When SnGe₂O₆ (C222, No. 21) (in the unit cell of Ti₂SnO₆) is calculated with DFT (PBEsol), the Hill-averaged shear modulus GH is 29.57 GPa and the Young's modulus E in the Hill approximation is 75.43 GPa. In experiments on unstrained Mg2SiO4 (forsterite, olivine, Pnma), the band gap is 8.8 eV (approximate). We ran DFT (PBE) on wadsleyite (Mg₂SiO₄) ([001] axis strained uniaxially by +0.5%) and found that its theoretical band gap is 4.70 eV. We ran r2SCAN meta-GGA on Ga₆AsSb₅ (Cm, No. 8) ((001) plane strained biaxially by -0.5%) and found that its a is 18.52 Å, its b lattice parameter is 4.270 Å, its c is 8.601 Å, its mass per unit volume is 5.529 g cm⁻³, its mean nearest-neighbour distance is 2.584 Å and its shortest Ga nearest-neighbour distance is 2.484 Å. We ran r2SCAN+rVV10 on CoNiAl2 (P4/mmm) (+3% biaxial strain in the (001) plane) and found that its total magnetic moment per atom is 0.18 μB/atom. We ran HSE06 hybrid DFT on BaSrFeH6 (F-43m) (on the lattice of BaCaFeH6) and found that its theoretical Eg^dir is 3.338 eV. We ran DFT (PBEsol) on Fe₂Co₃Mn₃ (R3̄m, No. 166) and found that its mass per unit volume is 8.687 g cm⁻³, its mean nearest-neighbour distance is 2.408 Å, its a is 3.933 Å, its c is 19.41 Å and its average Mn-site bond length (14 nearest neighbors) is 2.574 Å. We ran r2SCAN+SOC on La₂PbHfO₆ (R3̄, No. 148) (pressure: 3 GPa) and found that its V/N is 15.7 A^3/atom. We ran AM05 on Ba₃LaTa₃O₁₂ (R3m, No. 160) and found that its heat of formation is -3.17 eV/atom. When ordered CdS₀.₂Te₀.₈ (R3m, No. 160) is calculated with DFT-LDA (remark: doubtful: the gap is so narrow that the bands may be inverted), the harmonic mean of the directional hole effective masses is 0.116 m_e. When Hf₂ZrSnS₈ (I4̄2m, No. 121) is calculated with DFT (PBE), the V/N is 21.0 A^3/atom. When ordered Sn₀.₂₅Si₀.₂₅Ge₀.₅ (R3m, No. 160) is calculated with GFN1-xTB (tight binding), the V/N is 25.5 A^3/atom. We ran HSE06 hybrid DFT on PbZrO₃ (Pm3̄m, No. 221) (in the unit cell of PbTiO₃) and found that its theoretical Eg^dir is 3.430 eV. Experimentally, unstrained Fe4N (γ′, antiperovskite, Pm-3m) has a saturation moment per atom of 1.77 μB (0 K). When Fe4N (Pm-3m) (+1% uniaxial strain along [001], other dimensions held) is calculated with LDA (VWN), the total magnetic moment per atom is 1.48 μB/atom. When a nanosheet of InS is calculated with HSE06 hybrid DFT, the theoretical band gap is 2.82 eV. We ran PET-OMat-S (machine-learned potential) on Ti₇CN₆ (R3̄m, No. 166) ([0001] axis strained uniaxially by -1.2%) and found that its ΔE vs. the undeformed cell is 1.609 meV atom⁻¹ and its axial stress under uniaxial loading (tensile positive) is -4.411 GPa. We ran DFT (PBEsol) on Co2Pd2Mn (R3m) (+2.4% biaxial strain in the (0001) plane, other dimensions held) (remark: doubtful) and found that its DOS within ~0.2 eV of EF is 0.975 states/eV per atom, its maximum local spin moment is 3.438 μB and its ΔE vs. the undeformed cell is 18.04 meV atom⁻¹.